Simulation summary

formula & symmetry & system & theory & remark & result \\
\hline
Nb2C & Pnma & (211) surface & the study of adsorption in HSE06+D4 (starting from r²SCAN's structures) & - & H adsorption energy (HSE06+D4) -1.593 eV \\
rhombohedral Cu$_{6}$Au & No. 166 & (10$\bar{1}$7) face & the study of adsorption in HSE06+D4 (starting from r²SCAN's structures) & - & H adsorption energy (HSE06+D4) -0.32 eV; S adsorption energy (HSE06+D4) -1.78 eV; ΔE_H* − ΔE_S* at the HSE06-D4 level 1.46 eV \\
orthorhombic Zr$_{4}$ZnGa$_{3}$ & No. 25 & (001) face & the study of adsorption in HSE06+D4 (starting from r²SCAN's structures) & on one of two sides that nearly tie & H adsorption energy (HSE06+D4) -0.79 eV; ΔE_H* − ΔE_N* at the HSE06-D4 level 1.30 eV \\
hexagonal HfWSi & No. 189 & (11$\bar{2}$1) face & the study of adsorption in HSE06+D4 (starting from r²SCAN's structures) & on one of two sides that nearly tie & H adsorption energy (HSE06+D4) -1.38 eV \\
Zn3V2O8 & Cmce & (010) surface & the study of adsorption in HSE06+D4 (starting from r²SCAN's structures) & - & H adsorption energy (HSE06+D4) -0.68 eV \\
ZrTi3N4 & Cmmm & (201) surface & the study of adsorption in HSE06+D4 (starting from r²SCAN's structures) & - & H adsorption energy (HSE06+D4) -0.20 eV; OH adsorption energy (HSE06+D4) -1.73 eV; ΔΔE_ads(H − OH) with the D4-corrected HSE06 hybrid functional 1.54 eV \\
ZrSnSe4 & P2/m & (001) surface, slab: large & the study of adsorption in HSE06+D4 (starting from r²SCAN+rVV10's structures) & - & H adsorption energy (HSE06+D4) 0.18 eV \\
tetragonal TiV$_{8}$ & No. 139 & (110) face & the study of adsorption in HSE06+D4 (starting from r²SCAN's structures) & - & H adsorption energy (HSE06+D4) -1.12 eV; OH adsorption energy (HSE06+D4) -2.19 eV; ΔΔE_ads(H − OH) with the D4-corrected HSE06 hybrid functional 1.07 eV \\
monoclinic K$_{4}$Au$_{8}$Ga & No. 12 & (100) face & the study of adsorption in HSE06+D4 (starting from r²SCAN's structures) & on one of two sides that nearly tie & H adsorption energy (HSE06+D4) -0.47 eV \\
trigonal ThCu$_{2}$P$_{2}$ & No. 164 & (0001) face & the study of adsorption in HSE06+D4 (starting from r²SCAN's structures) & at this coverage & H adsorption energy (HSE06+D4) 0.75 eV \\
tetragonal Ga$_{2}$GeTe & No. 122 & (110) face & the study of adsorption in HSE06+D4 (starting from r²SCAN+rVV10's structures) & - & H adsorption energy (HSE06+D4) 0.14 eV \\
tetragonal Cu$_{3}$Be & No. 123 & (001) face & the study of adsorption in HSE06+D4 (starting from r²SCAN's structures) & on one of two sides that nearly tie & H adsorption energy (HSE06+D4) -0.29 eV \\
triclinic KHg & No. 2 & (100) face & the study of adsorption in HSE06+D4 (starting from r²SCAN's structures) & - & H adsorption energy (HSE06+D4) 0.24 eV \\
tetragonal Zr$_{4}$TiN$_{5}$ & No. 87 & (001) face & the study of adsorption in HSE06+D4 (starting from r²SCAN's structures) & - & H adsorption energy (HSE06+D4) -0.28 eV \\
tetragonal MgZr$_{2}$Ga$_{2}$ & No. 127 & (310) face & the study of adsorption in HSE06+D4 (starting from r²SCAN's structures) & - & H adsorption energy (HSE06+D4) -1.44 eV; N adsorption energy (HSE06+D4) -3.18 eV; ΔE_H* − ΔE_N* at the HSE06-D4 level 1.74 eV \\
monoclinic Rb$_{2}$Zn$_{3}$O$_{4}$ & No. 15 & (110) face & the study of adsorption in HSE06+D4 (starting from r²SCAN's structures) & at this coverage & H adsorption energy (HSE06+D4) 0.14 eV \\
enargite Cu$_{3}$AsS$_{4}$ & - & (110) face & the study of adsorption in HSE06+D4 (starting from r²SCAN's structures) & at this coverage & H adsorption energy (HSE06+D4) 0.52 eV \\
tetragonal Sc$_{2}$SiS & No. 141 & (100) face, slab: large & the study of adsorption in HSE06+D4 (starting from r²SCAN's structures) & - & H adsorption energy (HSE06+D4) -0.35 eV \\
orthorhombic MoAl$_{2}$ & No. 63 & (010) face & the study of adsorption in HSE06+D4 (starting from r²SCAN's structures) & - & H adsorption energy (HSE06+D4) -0.34 eV; S adsorption energy (HSE06+D4) -1.96 eV; ΔE_H* − ΔE_S* at the HSE06-D4 level 1.62 eV \\
monoclinic Ti$_{5}$NbC$_{3}$ & No. 12 & (100) face & the study of adsorption in HSE06+D4 (starting from r²SCAN's structures) & - & H adsorption energy (HSE06+D4) -1.66 eV; N adsorption energy (HSE06+D4) -2.89 eV; ΔE_H* − ΔE_N* at the HSE06-D4 level 1.221 eV \\
monoclinic Mg$_{4}$Zr & No. 12 & (40$\bar{1}$) face & the study of adsorption in HSE06+D4 (starting from r²SCAN's structures) & - & H adsorption energy (HSE06+D4) -0.70 eV; S adsorption energy (HSE06+D4) -2.75 eV; ΔE_H* − ΔE_S* at the HSE06-D4 level 2.05 eV \\
rhombohedral Sc$_{3}$Hf$_{5}$N$_{8}$ & No. 166 & (01$\bar{1}$2) face & the study of adsorption in HSE06+D4 (starting from r²SCAN's structures) & on one of two sides that nearly tie & H adsorption energy (HSE06+D4) -0.63 eV; S adsorption energy (HSE06+D4) -1.87 eV; ΔE_H* − ΔE_S* at the HSE06-D4 level 1.24 eV \\
triclinic Hf$_{7}$N$_{8}$ & No. 2 & (212) face & the study of adsorption in HSE06+D4 (starting from r²SCAN's structures) & - & H adsorption energy (HSE06+D4) -0.44 eV; S adsorption energy (HSE06+D4) -1.59 eV; ΔE_H* − ΔE_S* at the HSE06-D4 level 1.15 eV \\
Mo3N2 & R-3m & (10-11) surface & the study of adsorption in HSE06+D4 (starting from r²SCAN's structures) & - & H adsorption energy (HSE06+D4) -1.32 eV \\
rhombohedral Bi$_{2}$GeTe$_{4}$ & No. 166 & (0001) face & the study of adsorption in HSE06+D4 (starting from r²SCAN+rVV10's structures) & - & H adsorption energy (HSE06+D4) 1.27 eV \\
Cu5Au & Cmmm & (131) surface & the study of adsorption in HSE06+D4 (starting from r²SCAN's structures) & - & H adsorption energy (HSE06+D4) -0.34 eV; S adsorption energy (HSE06+D4) -1.44 eV; ΔE_H* − ΔE_S* at the HSE06-D4 level 1.09 eV \\
tetragonal AcGe$_{2}$ & No. 141 & (105) face & the study of adsorption in HSE06+D4 (starting from r²SCAN's structures) & - & H adsorption energy (HSE06+D4) -0.12 eV; S adsorption energy (HSE06+D4) -1.85 eV; ΔE_H* − ΔE_S* at the HSE06-D4 level 1.72 eV \\
orthorhombic Hf$_{3}$ZnN & No. 63 & (130) face & the study of adsorption in HSE06+D4 (starting from r²SCAN's structures) & - & H adsorption energy (HSE06+D4) -1.39 eV \\
Hf2ZrGe2 & P4/mbm & (211) surface & the study of adsorption in HSE06+D4 (starting from r²SCAN's structures) & - & H adsorption energy (HSE06+D4) -1.46 eV; OH adsorption energy (HSE06+D4) -2.51 eV; ΔΔE_ads(H − OH) with the D4-corrected HSE06 hybrid functional 1.05 eV \\
tetragonal MgZr$_{3}$Zn$_{4}$ & No. 139 & (001) face & the study of adsorption in HSE06+D4 (starting from r²SCAN's structures) & on one of two sides that nearly tie & H adsorption energy (HSE06+D4) -0.72 eV; ΔE_H* − ΔE_S* at the HSE06-D4 level 2.73 eV \\
trigonal Bi$_{4}$As$_{2}$Se$_{3}$ & No. 164 & (0001) face & the study of adsorption in HSE06+D4 (starting from r²SCAN+rVV10's structures) & - & H adsorption energy (HSE06+D4) 0.97 eV \\
thortveitite-type Ca2As2O7 & C2/m & (110) surface & the study of adsorption in HSE06+D4 (starting from r²SCAN's structures) & - & H adsorption energy (HSE06+D4) 0.789 eV \\